According to r²SCAN, Ag2AsO4 (space group Fddd) has a total magnetic moment per atom of 0.14 Bohr magnetons per atom.
According to r²SCAN, GdYB8 (space group Cmmm) has an average volume of gadolinium atoms by Bader partitioning of 15.6 Å^3, an average volume of yttrium atoms by Bader partitioning of 14.0 Å^3 and an average volume of boron atoms by Bader partitioning of 9.1 Å^3.
At the r²SCAN level, TmPt2Si (space group Pnma) shows an imaginary part of the dielectric constant due to interband transitions at 0.5 eV of 30, an imaginary part of the dielectric constant due to interband transitions at 0.75 eV of 27, an imaginary part of the dielectric constant due to interband transitions at 1 eV of 19, an imaginary part of the dielectric constant due to interband transitions at 1.25 eV of 22, an imaginary part of the dielectric constant due to interband transitions at 1.5 eV of 20 and an imaginary part of the dielectric constant due to interband transitions at 2 eV of 21.
At the r²SCAN level, La2Cu2O5 (space group P42/m) shows a bulk modulus B of 140 GPa.
At the r²SCAN level, MgCu2-type BaPt2 shows an unscreened plasma energy of the conduction electrons of 3.37 eV, a lowest plasmon energy of 11.67 eV, a total solar absorptance of an opaque surface of 47 %, a fraction of daylight transmitted by a 10-nm-thick film of 19 % and a mean imaginary part of the interband dielectric function from 800 to 2500 nm of 22.
According to r²SCAN, La2Co3As4 (space group P-4m2) has a bulk modulus B of 105 GPa.
According to r²SCAN, Sr3Au3Sn2 (space group Cmcm) has a ρλ along the worst axis of 42.8 ×10⁻¹⁶ Ω m².
According to r²SCAN, BaSr2Ti2O7 (space group I4/mmm) has an elastic shear modulus of 90.2 GPa, a modulus of elasticity in tension of 225 GPa, a lateral contraction ratio ν of 0.25, a density ρ of 5.41 g/cc, a hydrostatic bulk modulus of 150 GPa and a universal elastic anisotropy index of 0.04.
According to r²SCAN, LaAg3Ga (space group Cm) has an atomic volume of 21.6 Å^3/atom.
According to r2SCAN+rVV10, Cs2ScPuBr6 (space group Fm-3m) has a NN Sc–Br separation of 2.70 angstrom, a NN Pu–Br separation of 2.92 angstrom and a NN Cs–Br separation of 3.97 angstrom.
According to r²SCAN, MoPd6Sn (space group P4/mmm) has an unsigned on-site spin magnetic moment (Mo, w/ SOC) of 1.27 μB and a net spin magnetisation including spin-orbit coupling of 1.71 μB per formula unit.
At the r2SCAN shifted to the HSE06 gap level, α-copper nitrate shows a n_∞ of 1.67, an electronic contribution to the dielectric constant of 2.78, an index of refraction at 589 nm of 1.70, a zero-frequency electronic birefringence Δn(0) of 0.093, a birefringence at a wavelength of 589 nm of 0.105 and a constringence of 23. Experimentally, Cu(NO3)2 (phase not stated) has a refractive index of 1.734 (at 589 nm, greatest principal value).
At the r2SCAN+rVV10 level, Ba3MnS5 (space group I4/mcm) shows a total magnetic moment per atom of 0.00 Bohr magnetons per atom.
According to r²SCAN, ZrRh2Zn (space group P4/mmm) has an unscreened plasma energy of the conduction electrons of 3.20 eV, a lowest principal unscreened plasma frequency of 3.11 eV, a lowest plasmon energy of 13.74 eV, a total solar absorptance of an opaque surface of 45 %, a fraction of daylight transmitted by a 10-nm-thick film of 15 % and a width of the hyperbolic region of 0.00 eV.
According to r²SCAN, Rb6SnF12 (space group R-3) has a calculated E_g (insulating spin channel) of 6.13 eV.
According to r²SCAN, Sr2RuInN (space group P4/mmm) has a formation energy per atom of -0.47 eV per atom.